When the band of the O-H stretch of OH bonded to Hf (the highest in wavenumber of 3 such; one mode per cell) at the reacting site before the step Hf-O-H* + HfCl4 → Hf-O-HfCl3* + HCl (earlier: HfCl4 binds at O-H and loses Cl as HCl, then H2O replaces the grafted group's Cl with OH, releasing HCl (three times)) on low-cristobalite SiO₂(101) (single-silanol coverage: 4.9 nm⁻²) (1.6 nm² per periodic cell) is calculated with DFT-PBEsol (remark: such values missed their lab check in r2SCAN+rVV10), the harmonic frequency is 3828 1/cm.
When an interstitial iron atom in zinc-blende Si₀.₅Ge₀.₅ (F4̄3m) (an ordered alloy, charge 0, spin 1, about Td symmetry, nucleus: Si with 4 Ge at 2.40 to 2.42 Å and 1 Fe at 2.42 Å, 2.42 Å from the atom with the most spin, mean of 4 alike) is calculated with r2SCAN on HSE06 geometries, the net unpaired spin inside the atomic Voronoi polyhedron is 0.017 electrons.
When AlMe3 adsorbed on 4H-SiC(0001), with one OH on each top Si atom (not dissociated, surface concentration 1.02E14 cm-2) is calculated with HSE06-D3//r2SCAN+rVV10 (remark: not checked against measurements; an idealized termination), the adsorption energy relative to ½ Al2Me6 is -0.29 eV.
When a single gas-phase pair of neutral Na and Br atoms (lowest-energy electronic solution found, classical scattering integral over the repulsive part of the pair potential, Br impact on Na at rest, energy as E_lab) is calculated with scalar-relativistic r2SCAN (remark: not checked against measurements), the nuclear stopping cross section per target atom at a projectile energy of 448 eV is 481 eV Å², the nuclear stopping cross section per target atom at a projectile energy of 1343 eV is 830 eV Å², the nuclear stopping cross section per target atom at a projectile energy of 4476 eV is 1370 eV Å² and the nuclear stopping cross section per target atom at a projectile energy of 13427 eV is 1860 eV Å².
When tetragonal (P42/nmc) Hf₀.₅Zr₀.₅O₂ co-doped with 6.25 at.% Al and 6.25 at.% Ta (cation basis) (no applied stress, one SQS realization with cell contents Hf₁₄Zr₁₄Al₂Ta₂O₆₄) is calculated with HSE06 on r2SCAN+rVV10 geometries (remark: not checked against measurements; the tetragonal cell is distorted, and is tetragonal only on average), the energy of the highest filled state with respect to the polar Pca2_1 phase's, with the anions as the alignment reference is -0.16 eV and the ΔE_CBM vs polar Pca21 phase (anion alignment) is -0.09 eV.
We ran rev-vdW-DF2 on r2SCAN+rVV10 geometries on the reaction Si-O + H2 → Si-H + H-O of one molecule with one Si-O bond in organosilicate glass (SiCOH) with two methyl groups to three Si (modelled as Si27C18O45H54) (at one 1.64 Å bond picked as typical, with the attacked Si bonded to 3 O and 1 C, and the leaving O to 2 Si at an angle of 138° to the bond) (remark: not checked against measurements; the glass is a bond-switching model) and found that its insertion energy of the intact molecule from the gas phase to a site beside the bond in the empty glass is -0.06 eV.
When gaseous C5F12⁻ (doublet, much stretched, anion of: perfluoropentane) is calculated with ωB97X-D3(BJ), the minimum interatomic separation between C and F is 1.328 Å and the shortest C-C distance is 1.482 Å.
We ran binary-encounter-Bethe (BEB) theory on Hartree-Fock orbitals with an ωB97M-V threshold on gaseous Se(NHMe)2 (name: bis(methylamido)selenium) (remark: not checked against measurements) and found that its electron-impact total ionization cross section (TICS) at 70 eV is 14.1 Å², its electron-impact total ionization cross section (TICS) at 100 eV is 13.7 Å², its electron-impact total ionization cross section (TICS) at 200 eV is 10.8 Å², its electron-impact total ionization cross section (TICS) at 500 eV is 6.27 Å² and its electron-impact total ionization cross section (TICS) at 1000 eV is 3.79 Å².